Calculated properties

Task: estimate the AM05 result for neutral C in an interstitial position in Ta2BP [#166] (28-atom cell).
Answer: density of states within about 0.4 eV of the Fermi energy 0.354 states/eV per atom

Q: What does DFT-PBEsol give for ordered Hf0.5Ti0.5Se2 [#164]?
A: The density of states within about 0.4 eV of the Fermi energy is 0.272 states/eV per atom.